Relaxed structures from a DFT study of Ga on Al's site next to a vacancy of Al in AlN (P63mc)

They can include metastable forms and reference structures, such as a clean host or a free molecule. Learned potentials proposed many of the starting structures, and made any amorphous part.

A periodic cell (Al78GaN80, charge -3), relaxed in HSE06:
159
Lattice="-12.4285 0 0 6.2142 -5.3817 9.9579 -1.5536 13.4542 0" pbc="T T T"
Al -12.427 7.174 0
Al -9.316 7.158 0.001
Al -1.552 9.878 0.01
Al -6.215 12.565 0.006
Al -3.087 12.551 0.011
N -7.754 -0.894 1.908
N -4.661 -0.891 1.909
N -1.574 -0.888 1.92
N -9.308 1.805 1.908
N -6.212 1.795 1.895
N -3.111 1.8 1.899
N -0.013 1.807 1.912
N -10.875 4.481 1.901
N -7.756 4.488 1.894
N -4.661 4.482 1.883
N -1.563 4.488 1.898
N -9.316 7.161 1.901
N -6.21 7.176 1.884
N -3.114 7.164 1.891
N 0 7.167 1.903
N -10.872 9.845 1.907
N -1.557 9.839 1.917
N -7.768 9.866 1.896
N -4.66 9.869 1.897
N -10.874 -0.896 2.374
Al -10.874 0.898 2.479
Al -7.775 0.891 2.484
Al -4.661 0.899 2.487
Al -1.548 0.896 2.49
Al -9.315 3.585 2.481
Al -6.212 3.583 2.48
Al -3.109 3.588 2.485
Al -0.005 3.587 2.486
Al -10.874 6.273 2.487
Al -7.759 6.278 2.486
Al -4.663 6.274 2.48
Al -1.557 6.279 2.485
Al -9.324 8.966 2.48
Al -6.213 8.972 2.477
Al -3.107 8.964 2.483
Al 0.002 8.973 2.492
Al -10.875 11.657 2.479
Al -7.771 11.664 2.486
Al -4.661 11.665 2.492
Al -1.553 11.658 2.47
N -9.25 -1.838 4.42
N -6.2 -1.796 4.388
N -3.122 -1.795 4.39
N -0.072 -1.837 4.417
N -7.764 0.898 4.394
N -4.66 0.897 4.392
N -1.558 0.903 4.399
N 1.553 0.982 4.421
N -9.314 3.606 4.382
N -6.21 3.583 4.374
N -3.109 3.59 4.385
N -0.01 3.609 4.394
N -7.757 6.278 4.38
N -4.663 6.271 4.37
N -1.557 6.28 4.383
N 1.553 6.277 4.384
N -9.311 8.954 4.375
N -6.212 8.967 4.369
N -3.119 8.952 4.378
N 0.001 8.963 4.397
Al 1.553 -0.899 4.721
Al -7.755 -0.905 4.986
Al -4.661 -0.903 4.986
Al -1.566 -0.904 4.984
Al -9.317 1.81 4.984
Al -6.215 1.794 4.981
Al -3.108 1.797 4.984
Al -0.003 1.811 4.985
Al -7.759 4.489 4.98
Al -4.666 4.486 4.983
Al -1.561 4.494 4.987
Al 1.558 4.488 4.982
Al -9.313 7.172 4.98
Al -6.207 7.18 4.992
Al -3.116 7.171 4.982
Al 0 7.173 4.984
Al -7.766 9.859 4.977
Al -4.662 9.862 4.978
Al -1.567 9.853 4.982
Al 1.568 9.853 4.986
N 1.552 -0.896 6.798
N -6.223 -3.591 6.858
N -3.091 -3.583 6.858
N 0.001 -3.601 6.882
N 3.104 -3.597 6.885
N -7.755 -0.894 6.885
N -4.659 -0.905 6.888
N -1.563 -0.889 6.884
N -6.206 1.783 6.88
N -3.111 1.796 6.882
N -0.011 1.807 6.887
N 3.116 1.797 6.883
N -7.757 4.436 6.853
N -4.666 4.473 6.86
N -1.561 4.489 6.886
N 1.559 4.487 6.884
N -9.355 7.2 6.853
N -6.168 7.201 6.859
N -3.098 7.181 6.858
N -0.004 7.168 6.878
Al 0.016 -1.788 7.416
Al 3.089 -1.785 7.418
Al 1.554 0.877 7.416
Al -6.213 -1.814 7.487
Al -3.105 -1.81 7.487
Al -7.765 0.895 7.469
Al -4.659 0.888 7.476
Al -1.556 0.899 7.469
Al -6.208 3.586 7.477
Al -3.122 3.598 7.489
Al 0 3.598 7.476
Al 3.119 3.59 7.485
Al -4.658 6.284 7.539
Al -1.568 6.288 7.49
Al 1.561 6.289 7.486
Al -6.206 8.971 7.536
Al -3.115 8.963 7.474
Al 0 8.964 7.469
Al 3.112 8.97 7.477
Ga -7.735 6.295 7.576
N -4.66 -4.268 9.32
N 0.008 -1.794 9.343
N 3.098 -1.788 9.345
N 1.547 0.885 9.341
N -4.48 6.167 9.321
N -1.545 -4.48 9.369
N 1.554 -4.476 9.371
N 4.651 -4.476 9.373
N -6.244 -1.765 9.379
N -3.077 -1.762 9.379
N -4.66 0.884 9.374
N -1.541 0.897 9.367
N 4.656 0.899 9.37
N -3.092 3.542 9.379
N -6.213 3.566 9.371
N 0.003 3.597 9.372
N 3.091 3.55 9.376
N 4.5 6.181 9.41
N -1.522 6.291 9.38
N 1.524 6.294 9.377
Al -0.007 -3.589 9.943
Al 3.112 -3.583 9.946
Al -1.536 -0.895 9.946
Al 1.551 -0.902 9.933
Al 4.648 -0.894 9.948
Al 0.008 1.8 9.938
Al 3.096 1.782 9.944
Al -1.567 4.496 9.948
Al 1.569 4.502 9.949
Al -6.188 -3.603 9.953
Al -3.132 -3.603 9.951
Al -4.661 -0.922 9.951
Al -4.662 4.511 9.952
Al -3.139 7.159 9.952

A periodic cell (Al78GaN80, charge -2, net moment 1 μB), relaxed in HSE06:
159
Lattice="-12.4285 0 0 6.2142 -5.3817 9.9579 -1.5536 13.4542 0" pbc="T T T"
Al -12.401 1.795 0
Al -12.419 7.166 0.001
Al -9.313 7.158 0.003
Al -1.525 9.809 0.044
Al -6.215 12.566 0.006
Al -3.135 12.613 0.047
N -7.761 -0.897 1.907
N -4.657 -0.894 1.905
N -1.567 -0.888 1.925
N -9.316 1.798 1.908
N -6.212 1.792 1.896
N -3.109 1.799 1.901
N -0.015 1.809 1.913
N -10.877 4.483 1.901
N -7.759 4.486 1.899
N -4.66 4.484 1.886
N -1.562 4.492 1.899
N -9.316 7.163 1.905
N -6.209 7.177 1.888
N -3.11 7.174 1.889
N 0.001 7.172 1.903
N -10.871 9.846 1.907
N -1.554 9.848 1.921
N -7.766 9.866 1.895
N -4.656 9.871 1.897
N -10.893 -0.908 2.232
Al -10.881 0.876 2.468
Al -7.778 0.889 2.482
Al -4.662 0.898 2.488
Al -1.547 0.906 2.502
Al -9.32 3.579 2.478
Al -6.212 3.581 2.478
Al -3.108 3.59 2.486
Al -0.004 3.588 2.488
Al -10.874 6.273 2.486
Al -7.76 6.276 2.485
Al -4.66 6.276 2.478
Al -1.555 6.281 2.487
Al -9.322 8.969 2.48
Al -6.214 8.974 2.478
Al -3.109 8.966 2.493
Al 0.011 8.972 2.501
Al -10.896 11.666 2.468
Al -7.775 11.664 2.483
Al -4.664 11.664 2.501
Al -1.547 11.663 2.514
N -9.276 -1.822 4.413
N -6.204 -1.794 4.385
N -3.118 -1.794 4.393
N -0.056 -1.827 4.433
N -7.765 0.898 4.392
N -4.659 0.896 4.392
N -1.558 0.9 4.404
N 1.55 0.953 4.415
N -9.318 3.599 4.383
N -6.208 3.582 4.374
N -3.107 3.589 4.385
N -0.008 3.604 4.395
N -7.758 6.28 4.386
N -4.657 6.273 4.369
N -1.555 6.28 4.384
N 1.551 6.278 4.385
N -9.315 8.962 4.376
N -6.211 8.972 4.369
N -3.115 8.958 4.383
N -0.001 8.965 4.401
Al 1.552 -0.898 4.83
Al -7.761 -0.904 4.979
Al -4.663 -0.902 4.987
Al -1.567 -0.901 4.996
Al -9.321 1.801 4.975
Al -6.214 1.791 4.977
Al -3.109 1.797 4.985
Al 0 1.805 4.983
Al -7.76 4.48 4.962
Al -4.663 4.485 4.977
Al -1.559 4.492 4.985
Al 1.556 4.486 4.977
Al -9.319 7.178 4.963
Al -6.199 7.184 4.972
Al -3.112 7.173 4.982
Al -0.002 7.174 4.984
Al -7.765 9.864 4.973
Al -4.661 9.865 4.983
Al -1.565 9.854 4.994
Al 1.564 9.863 4.981
N 1.551 -0.896 6.824
N -6.223 -3.589 6.856
N -3.092 -3.584 6.861
N 0.001 -3.599 6.89
N 3.104 -3.593 6.884
N -7.759 -0.894 6.881
N -4.659 -0.904 6.887
N -1.563 -0.891 6.892
N -6.207 1.785 6.878
N -3.11 1.795 6.883
N -0.008 1.805 6.886
N 3.114 1.796 6.881
N -7.758 4.439 6.85
N -4.665 4.474 6.857
N -1.558 4.489 6.885
N 1.559 4.488 6.882
N -9.353 7.2 6.851
N -6.161 7.205 6.851
N -3.097 7.181 6.859
N -0.002 7.17 6.881
Al 0.008 -1.791 7.437
Al 3.096 -1.785 7.432
Al 1.553 0.885 7.43
Ga -7.73 6.299 7.449
Al -6.213 -1.809 7.483
Al -3.107 -1.809 7.49
Al -7.764 0.895 7.465
Al -4.657 0.888 7.474
Al -1.556 0.899 7.472
Al -6.2 3.582 7.469
Al -3.118 3.595 7.485
Al -0.002 3.596 7.472
Al 3.114 3.586 7.468
Al -4.648 6.278 7.529
Al -1.567 6.287 7.487
Al 1.555 6.287 7.471
Al -6.207 8.981 7.53
Al -3.116 8.962 7.478
Al 0 8.967 7.472
Al 3.112 8.981 7.47
N -4.677 -4.297 9.32
N 1.553 0.896 9.348
N -4.506 6.168 9.318
N 4.445 6.152 9.347
N -1.55 -4.484 9.371
N 1.558 -4.478 9.373
N 4.651 -4.466 9.371
N -6.243 -1.761 9.377
N -3.083 -1.773 9.382
N 0.008 -1.795 9.353
N 3.1 -1.782 9.35
N -4.656 0.885 9.373
N -1.54 0.895 9.371
N 4.658 0.907 9.368
N -3.088 3.543 9.377
N -6.204 3.567 9.368
N 0.009 3.598 9.37
N 3.109 3.583 9.37
N -1.522 6.288 9.378
N 1.559 6.292 9.372
Al -0.011 -3.592 9.948
Al 1.55 -0.896 9.939
Al 0.005 1.8 9.944
Al 3.102 1.789 9.946
Al -1.563 4.494 9.949
Al -3.142 -3.616 9.952
Al 3.105 -3.571 9.952
Al -4.66 -0.919 9.953
Al -1.542 -0.9 9.951
Al 4.65 -0.887 9.952
Al -4.646 4.505 9.956
Al 1.563 4.497 9.957
Al -3.149 7.157 9.953

A periodic cell (Al78GaN80, net moment 3 μB), relaxed in HSE06:
159
Lattice="-12.4285 0 0 6.2142 -5.3817 9.9579 -1.5536 13.4542 0" pbc="T T T"
Al -12.428 1.801 0.003
Al -9.316 1.805 0.001
Al -6.218 1.792 0
Al -10.876 4.49 0.001
Al -7.765 4.489 0
Al -12.43 7.18 0
Al -9.319 7.178 0.001
Al -6.213 7.176 -0.001
Al -4.661 9.867 0
Ga -12.413 12.549 0.001
Al -6.217 12.554 0.001
Al -3.111 12.554 0.002
N -7.596 -0.797 1.845
N -10.875 9.662 1.84
N -4.655 -0.901 1.901
N -1.559 -0.901 1.904
N -11.042 -0.798 1.91
N -9.321 1.811 1.903
N -6.212 1.803 1.902
N -3.106 1.79 1.899
N 0 1.807 1.904
N -10.876 4.493 1.902
N -7.764 4.487 1.901
N -4.657 4.484 1.897
N -1.558 4.484 1.896
N -9.312 7.17 1.902
N -6.21 7.173 1.901
N -3.11 7.173 1.9
N -0.009 7.171 1.902
N -7.757 9.86 1.9
N -4.661 9.865 1.902
N -1.565 9.859 1.902
Al -10.864 0.947 2.528
Al -7.778 0.933 2.515
Al -4.663 0.895 2.487
Al -1.549 0.896 2.489
Al -9.321 3.604 2.491
Al -6.21 3.593 2.487
Al -3.107 3.583 2.485
Al -0.003 3.599 2.489
Al -10.875 6.288 2.489
Al -7.761 6.276 2.49
Al -4.66 6.275 2.487
Al -1.56 6.273 2.487
Al -9.284 8.961 2.513
Al -6.207 8.964 2.491
Al -3.115 8.962 2.491
Al -0.037 8.961 2.515
Al -7.745 11.634 2.515
Al -1.586 11.627 2.529
Al -4.662 11.657 2.493
N -6.205 -1.797 4.399
N -3.108 -1.793 4.392
N -0.015 -1.801 4.41
N -7.768 0.911 4.4
N -4.661 0.896 4.389
N -1.552 0.897 4.391
N 1.552 0.917 4.41
N -9.322 3.592 4.391
N -6.213 3.59 4.387
N -3.107 3.586 4.386
N -0.001 3.594 4.389
N -7.766 6.279 4.39
N -4.66 6.278 4.389
N -1.555 6.278 4.387
N 1.553 6.282 4.389
N -9.313 8.965 4.397
N -6.214 8.97 4.391
N -3.108 8.969 4.39
N -0.01 8.964 4.4
N -9.323 -1.792 4.556
Al -7.756 -0.887 4.968
Al -4.657 -0.895 4.985
Al -1.561 -0.894 4.989
Al 1.538 -0.886 4.967
Al -9.32 1.802 4.996
Al -6.21 1.798 4.981
Al -3.107 1.793 4.975
Al -0.006 1.803 4.987
Al -7.767 4.484 4.975
Al -4.659 4.483 4.973
Al -1.555 4.485 4.975
Al 1.553 4.488 4.98
Al -9.32 7.172 4.981
Al -6.213 7.176 4.978
Al -3.107 7.176 4.975
Al -0.002 7.171 4.981
Al -7.767 9.866 4.99
Al -4.66 9.868 4.978
Al -1.557 9.863 4.996
Al 1.553 9.851 4.969
N -6.215 -3.586 6.883
N -3.105 -3.583 6.874
N 0 -3.589 6.888
N 3.107 -3.6 6.884
N -7.759 -0.89 6.882
N -4.659 -0.895 6.884
N -1.556 -0.895 6.886
N 1.543 -0.891 6.882
N -6.211 1.794 6.879
N -3.107 1.791 6.875
N -0.003 1.798 6.884
N 3.108 1.797 6.889
N -7.769 4.481 6.871
N -4.659 4.481 6.872
N -1.552 4.484 6.873
N 1.554 4.486 6.88
N -9.322 7.174 6.877
N -6.213 7.176 6.879
N -3.104 7.177 6.873
N 0.001 7.173 6.878
Al 3.106 -1.794 7.444
Al -4.656 6.276 7.448
Al -6.213 -1.791 7.471
Al -3.107 -1.792 7.472
Al -0.002 -1.793 7.471
Al -7.766 0.899 7.47
Al -4.66 0.899 7.47
Al -1.554 0.899 7.472
Al 1.551 0.899 7.47
Al -6.216 3.588 7.46
Al -3.103 3.585 7.458
Al 0 3.591 7.47
Al 3.107 3.59 7.471
Al -7.771 6.274 7.458
Al -1.551 6.276 7.461
Al 1.554 6.279 7.47
Al -6.212 8.975 7.46
Al -3.109 8.972 7.465
Al 0 8.966 7.472
Al 3.109 8.967 7.472
N -4.655 -4.44 9.35
N -7.802 6.253 9.348
N -4.622 6.256 9.347
N -1.558 -4.481 9.36
N 1.551 -4.487 9.373
N 4.665 -4.487 9.374
N -6.215 -1.787 9.371
N -3.105 -1.785 9.372
N -0.002 -1.795 9.371
N 3.107 -1.795 9.358
N -4.66 0.903 9.372
N -1.552 0.899 9.371
N 1.552 0.896 9.37
N 4.661 0.9 9.37
N -6.219 3.59 9.356
N -3.097 3.583 9.354
N 0.002 3.588 9.37
N 3.103 3.584 9.371
N -1.547 6.273 9.356
N 1.55 6.278 9.37
Al -4.655 4.48 9.926
Al -3.102 7.173 9.932
Al 3.108 -3.588 9.954
Al 1.556 -0.9 9.951
Al 4.657 -0.896 9.951
Al 3.105 1.791 9.956
Al -1.552 4.484 9.953
Al 4.656 4.476 9.956

A periodic cell (Al78GaN80, charge +1), relaxed in HSE06:
159
Lattice="-12.4285 0 0 6.2142 -5.3817 9.9579 -1.5536 13.4542 0" pbc="T T T"
Al -12.485 1.824 0.028
Al -9.263 1.823 0.025
Al -6.202 1.803 0.001
Al -3.119 1.803 0.001
Al -10.874 4.482 0.001
Al -7.758 4.493 0.001
Al -4.661 4.488 0.002
Al -1.563 4.492 0
Al -12.429 7.157 -0.001
Al -6.213 7.179 0.001
Al -3.113 7.166 0.002
Al -10.877 9.793 0.013
Al -1.549 9.801 0.024
Al -4.662 9.866 0
Al -9.262 12.595 0.014
Al -6.213 12.561 -0.001
Al -3.158 12.592 0.027
N -7.724 -0.868 1.889
N -4.657 -0.894 1.897
N -1.566 -0.892 1.907
N -9.312 1.797 1.906
N -6.211 1.797 1.899
N -3.107 1.793 1.9
N -0.012 1.803 1.908
N -10.875 4.48 1.899
N -7.764 4.484 1.901
N -4.659 4.485 1.902
N -1.557 4.485 1.898
N -9.318 7.164 1.899
N -6.214 7.176 1.904
N -3.109 7.172 1.901
N -0.002 7.168 1.898
N -10.878 9.81 1.888
N -7.77 9.868 1.9
N -4.66 9.868 1.901
N -1.553 9.855 1.906
N -10.916 -0.877 2.127
Al -7.756 0.91 2.508
Al -4.66 0.899 2.492
Al -1.561 0.902 2.508
Al -10.879 0.969 2.511
Al -9.318 3.6 2.493
Al -6.21 3.589 2.487
Al -3.108 3.588 2.489
Al -0.006 3.603 2.496
Al -10.875 6.274 2.487
Al -7.764 6.276 2.489
Al -4.662 6.277 2.489
Al -1.556 6.275 2.489
Al -0.005 8.95 2.506
Al -9.31 8.951 2.49
Al -6.215 8.969 2.487
Al -3.116 8.959 2.49
Ga -10.83 11.632 2.503
Al -1.618 11.625 2.511
Al -7.75 11.66 2.494
Al -4.673 11.659 2.495
N -6.215 -1.79 4.389
N -3.108 -1.79 4.389
N -0.007 -1.797 4.401
N -7.768 0.897 4.398
N -4.66 0.896 4.39
N -1.553 0.898 4.398
N 1.552 0.904 4.4
N -9.323 3.586 4.388
N -6.214 3.583 4.384
N -3.104 3.585 4.387
N 0 3.589 4.392
N -7.767 6.278 4.393
N -4.66 6.278 4.393
N -1.552 6.277 4.386
N 1.552 6.276 4.386
N -9.325 8.97 4.384
N -6.215 8.971 4.392
N -3.104 8.971 4.384
N 0 8.967 4.397
N -9.318 -1.796 4.451
Al -7.758 -0.891 4.999
Al -4.661 -0.896 4.983
Al -1.56 -0.893 4.99
Al 1.546 -0.893 4.994
Al -9.316 1.797 4.99
Al -6.211 1.793 4.982
Al -3.11 1.794 4.982
Al -0.007 1.8 4.991
Al -7.767 4.477 4.967
Al -4.659 4.476 4.965
Al -1.555 4.484 4.979
Al 1.553 4.484 4.981
Al -9.327 7.176 4.966
Al -6.214 7.176 4.963
Al -3.101 7.177 4.965
Al 0 7.17 4.979
Al -7.775 9.871 4.967
Al -4.656 9.871 4.966
Al -1.552 9.86 4.988
Al 1.553 9.854 4.998
N -6.223 -3.586 6.864
N -3.099 -3.585 6.862
N 0.003 -3.586 6.883
N 3.107 -3.591 6.891
N -7.766 -0.896 6.891
N -4.66 -0.901 6.882
N -1.553 -0.897 6.884
N 1.55 -0.894 6.887
N -6.213 1.789 6.881
N -3.107 1.789 6.88
N 0 1.796 6.885
N 3.107 1.793 6.884
N -7.766 4.476 6.864
N -4.661 4.475 6.863
N -1.554 4.484 6.879
N 1.556 4.485 6.881
N -9.325 7.181 6.864
N -6.213 7.175 6.889
N -3.1 7.182 6.862
N 0.002 7.175 6.877
Al -7.772 6.275 7.406
Al -4.653 6.274 7.404
Al -6.214 8.976 7.404
Al -6.214 -1.795 7.467
Al -3.105 -1.794 7.465
Al 0 -1.792 7.473
Al 3.105 -1.792 7.47
Al -7.768 0.898 7.471
Al -4.659 0.893 7.468
Al -1.553 0.898 7.47
Al 1.552 0.899 7.474
Al -6.214 3.582 7.455
Al -3.105 3.583 7.459
Al 0 3.59 7.47
Al 3.107 3.587 7.465
Al -1.551 6.278 7.458
Al 1.554 6.279 7.461
Al -3.105 8.972 7.456
Al -0.001 8.967 7.47
Al 3.107 8.969 7.463
N -4.661 -4.239 9.288
N -4.446 6.155 9.29
N 4.453 6.159 9.292
N -1.544 -4.476 9.361
N 1.553 -4.485 9.37
N 4.653 -4.48 9.37
N -6.221 -1.785 9.368
N -3.099 -1.785 9.368
N 0.002 -1.791 9.372
N 3.104 -1.791 9.371
N -4.659 0.892 9.37
N -1.548 0.897 9.369
N 1.551 0.897 9.372
N 4.657 0.898 9.371
N -6.217 3.574 9.361
N -3.099 3.573 9.362
N 0.001 3.59 9.371
N 3.102 3.579 9.369
N -1.541 6.277 9.36
N 1.548 6.279 9.365
Al -3.101 1.779 9.957
Al -1.553 4.483 9.955

A periodic cell (Al78GaN80, charge +1, net moment 2 μB), relaxed in HSE06:
159
Lattice="-12.4285 0 0 6.2142 -5.3817 9.9579 -1.5536 13.4542 0" pbc="T T T"
Al -3.106 1.794 0.002
Al -7.764 4.489 -0.001
Al -4.659 4.484 0.001
Al -1.557 4.487 0
Al -6.212 7.175 -0.001
Al -3.11 7.173 0
N -7.554 -0.77 1.823
N -10.875 9.615 1.82
N -4.652 -0.897 1.896
N -1.562 -0.897 1.899
N -11.087 -0.77 1.887
N -9.32 1.808 1.901
N -6.208 1.804 1.898
N -3.106 1.792 1.901
N -0.004 1.808 1.9
N -10.876 4.49 1.9
N -7.763 4.485 1.901
N -4.656 4.486 1.901
N -1.558 4.484 1.899
N -9.312 7.165 1.897
N -6.21 7.174 1.901
N -3.109 7.173 1.901
N -0.008 7.166 1.898
N -7.759 9.862 1.897
N -4.66 9.867 1.901
N -1.562 9.861 1.9
Al -4.659 0.898 2.488
Al -1.553 0.899 2.491
Al -10.872 0.979 2.53
Al -7.77 0.965 2.517
Al -9.321 3.608 2.49
Al -6.207 3.598 2.489
Al -3.108 3.585 2.489
Al -0.005 3.604 2.489
Al -10.875 6.281 2.487
Al -7.757 6.272 2.489
Al -4.659 6.276 2.49
Al -1.563 6.27 2.489
Al -9.264 8.938 2.513
Al -0.057 8.939 2.515
Al -6.203 8.961 2.489
Al -3.119 8.959 2.49
Al -7.715 11.627 2.515
Al -1.616 11.62 2.53
Al -4.662 11.657 2.49
N -6.208 -1.797 4.395
N -3.108 -1.793 4.387
N -0.013 -1.8 4.406
N -7.769 0.909 4.397
N -4.662 0.895 4.387
N -1.55 0.896 4.39
N 1.553 0.915 4.407
N -9.322 3.59 4.388
N -6.212 3.59 4.388
N -3.107 3.586 4.389
N 0 3.593 4.387
N -7.765 6.279 4.389
N -4.66 6.279 4.392
N -1.555 6.279 4.388
N 1.554 6.282 4.386
N -9.314 8.967 4.393
N -6.215 8.971 4.39
N -3.106 8.97 4.39
N -0.008 8.967 4.395
N -9.324 -1.791 4.625
Al -7.717 -0.864 4.996
Al -4.651 -0.893 4.986
Al -1.567 -0.892 4.99
Al 1.499 -0.863 4.996
Al -9.32 1.807 5
Al -6.204 1.803 4.982
Al -3.107 1.793 4.975
Al -0.011 1.809 4.989
Al -7.767 4.484 4.974
Al -4.658 4.485 4.975
Al -1.555 4.484 4.974
Al 1.553 4.488 4.979
Al -9.319 7.165 4.98
Al -6.212 7.175 4.978
Al -3.107 7.175 4.976
Al -0.002 7.164 4.981
Al 1.553 9.807 4.997
Al -7.763 9.865 4.992
Al -4.66 9.868 4.975
Al -1.559 9.862 4.998
N -6.217 -3.584 6.881
N -3.104 -3.581 6.87
N 0.003 -3.587 6.886
N 3.108 -3.593 6.888
N -7.764 -0.893 6.887
N -4.66 -0.897 6.881
N -1.553 -0.896 6.883
N 1.549 -0.893 6.888
N -6.214 1.79 6.877
N -3.106 1.788 6.873
N 0 1.796 6.883
N 3.108 1.796 6.889
N -7.77 4.481 6.869
N -4.659 4.481 6.878
N -1.549 4.483 6.871
N 1.555 4.486 6.878
N -9.323 7.178 6.874
N -6.213 7.176 6.883
N -3.103 7.178 6.879
N 0.004 7.177 6.875
Al -4.656 6.276 7.445
Al -6.209 -1.794 7.476
Al -3.107 -1.791 7.471
Al -0.005 -1.795 7.477
Al 3.107 -1.793 7.472
Al -7.767 0.904 7.477
Al -4.659 0.898 7.469
Al -1.553 0.898 7.471
Al 1.553 0.905 7.478
Al -6.22 3.585 7.453
Al -3.099 3.581 7.451
Al 0.002 3.59 7.469
Al 3.106 3.591 7.471
Al -7.774 6.273 7.451
Al -1.546 6.274 7.453
Al 1.555 6.278 7.467
Al -6.211 8.979 7.454
Al -3.109 8.976 7.458
Al -0.004 8.965 7.477
Al 3.114 8.966 7.476
N -4.656 -4.434 9.345
N -3.093 3.579 9.349
N -7.806 6.252 9.343
N -1.556 -4.475 9.355
N 1.553 -4.486 9.373
N 4.664 -4.485 9.374
N -6.216 -1.785 9.371
N -3.104 -1.784 9.37
N 0.001 -1.792 9.372
N 3.107 -1.795 9.368
N -4.66 0.902 9.369
N -1.549 0.898 9.369
N 1.553 0.895 9.372
N 4.659 0.898 9.371
N -6.223 3.585 9.351
N 0.003 3.587 9.369
N 3.103 3.583 9.37
N -4.62 6.255 9.365
N -1.541 6.272 9.35
N 1.551 6.278 9.366
Al -4.654 4.464 9.892
Al -1.549 4.482 9.945
Al 4.654 4.474 9.949
Ga -6.21 7.175 9.924
Al -3.088 7.181 9.895
Al -6.217 -3.576 9.956
Al -3.101 -3.573 9.952
Al 0.001 -3.585 9.954
Al -4.66 -0.891 9.957
Al -6.216 1.793 9.952
Al -3.102 1.791 9.951
Al 1.554 4.484 9.954
Al 0.003 7.173 9.951
Al 3.1 7.174 9.953

A periodic cell (Al78GaN80, charge -1, net moment 2 μB), relaxed in HSE06:
159
Lattice="-12.4285 0 0 6.2142 -5.3817 9.9579 -1.5536 13.4542 0" pbc="T T T"
Al -12.423 1.801 0.003
Al -9.309 1.802 0.004
Al -6.225 1.785 0.017
Al -10.874 4.49 0
Al -7.764 4.488 0.003
Al -9.317 7.181 0
Al -6.212 7.181 0.002
Al -7.766 9.874 0
Al -4.66 9.871 0
Al -6.224 12.551 0.016
Al -3.108 12.553 0.005
Al -9.302 12.562 0.053
N -10.878 9.619 1.815
N -4.633 -0.905 1.909
N -1.552 -0.903 1.906
N -11.082 -0.778 1.885
N -7.636 -0.82 1.851
N -9.314 1.811 1.902
N -6.204 1.823 1.91
N -3.101 1.792 1.894
N 0.005 1.807 1.905
N -10.871 4.494 1.902
N -7.763 4.496 1.904
N -4.653 4.492 1.891
N -1.555 4.484 1.887
N -9.311 7.176 1.902
N -6.21 7.181 1.903
N -3.105 7.176 1.898
N -0.005 7.17 1.898
N -7.755 9.867 1.899
N -4.654 9.865 1.902
N -1.558 9.86 1.901
Al -7.763 0.863 2.486
Al -4.667 0.892 2.478
Al -1.547 0.896 2.487
Al -10.85 0.954 2.536
Al -9.313 3.595 2.491
Al -6.207 3.594 2.485
Al -3.107 3.583 2.477
Al 0 3.6 2.484
Al -10.871 6.288 2.489
Al -7.76 6.282 2.491
Al -4.658 6.278 2.482
Al -1.557 6.27 2.481
Al -9.274 8.971 2.521
Al -6.211 8.978 2.491
Al -3.113 8.964 2.491
Al -0.041 8.954 2.528
Al -1.592 11.623 2.544
Al -7.799 11.684 2.486
Al -4.663 11.66 2.498
N -6.209 -1.795 4.395
N -3.105 -1.792 4.396
N -0.017 -1.8 4.418
N -7.768 0.907 4.397
N -4.658 0.898 4.385
N -1.551 0.898 4.39
N 1.552 0.911 4.415
N -9.322 3.591 4.391
N -6.21 3.595 4.388
N -3.105 3.587 4.381
N 0.001 3.593 4.386
N -7.766 6.282 4.391
N -4.659 6.281 4.384
N -1.553 6.276 4.38
N 1.554 6.281 4.389
N -9.318 8.967 4.401
N -6.213 8.972 4.392
N -3.105 8.971 4.388
N -0.011 8.96 4.404
N -9.348 -1.807 4.613
Al -7.802 -0.914 4.943
Al -4.669 -0.898 4.975
Al -1.559 -0.894 4.993
Al 1.566 -0.908 4.99
Al -9.312 1.791 4.988
Al -6.218 1.789 4.967
Al -3.109 1.791 4.97
Al -0.001 1.799 4.986
Al -7.766 4.484 4.971
Al -4.658 4.485 4.969
Al -1.553 4.484 4.971
Al 1.555 4.486 4.978
Al -9.322 7.179 4.982
Al -6.212 7.18 4.975
Al -3.103 7.177 4.97
Al 0 7.172 4.985
Al -7.773 9.879 4.982
Al -4.659 9.871 4.977
Al -1.552 9.865 5.003
Al 1.548 9.886 4.991
N -6.216 -3.587 6.881
N -3.103 -3.583 6.87
N 0.001 -3.59 6.892
N 3.106 -3.63 6.913
N -7.744 -0.882 6.89
N -4.655 -0.895 6.881
N -1.56 -0.893 6.89
N 1.518 -0.877 6.912
N -6.208 1.798 6.873
N -3.105 1.792 6.871
N -0.006 1.804 6.885
N 3.107 1.798 6.889
N -7.768 4.481 6.868
N -4.655 4.484 6.868
N -1.552 4.484 6.866
N 1.555 4.486 6.879
N -9.32 7.17 6.878
N -6.21 7.176 6.876
N -3.101 7.178 6.862
N -0.001 7.168 6.879
Al 3.105 -1.795 7.387
Al -4.647 6.282 7.45
Al -6.216 -1.787 7.464
Al -3.109 -1.792 7.472
Al -0.006 -1.793 7.483
Al -7.762 0.895 7.462
Al -4.66 0.898 7.463
Al -1.553 0.899 7.471
Al 1.548 0.902 7.475
Al -6.214 3.587 7.45
Al -3.099 3.585 7.452
Al -0.001 3.594 7.47
Al 3.108 3.589 7.468
Al -7.769 6.274 7.454
Al -1.554 6.277 7.468
Al 1.553 6.281 7.473
Al -6.212 8.98 7.454
Al -3.108 8.969 7.472
Al -0.002 8.959 7.486
Al 3.109 8.963 7.478
N -4.653 -4.436 9.343
N 3.107 -1.796 9.34
N -6.217 3.59 9.348
N -3.092 3.582 9.346
N -7.8 6.253 9.343
N -4.613 6.259 9.341
N -1.544 6.269 9.348
N -1.56 -4.477 9.353
N 1.546 -4.492 9.383
N 4.672 -4.49 9.381
N -6.21 -1.788 9.371
N -3.105 -1.783 9.372
N -0.006 -1.797 9.38
N -4.658 0.904 9.368
N -1.55 0.901 9.372
N 1.553 0.904 9.377
N 4.663 0.905 9.369
N 0.003 3.59 9.369
N 3.106 3.588 9.37
N 1.552 6.28 9.37
Al 3.106 -3.585 9.943
Al 1.559 -0.903 9.939
Al 4.654 -0.899 9.934
Al -4.648 4.485 9.905
Ga -6.187 7.17 9.939
Al -6.213 1.8 9.953
Al 3.108 1.794 9.954
Al 4.662 4.479 9.953
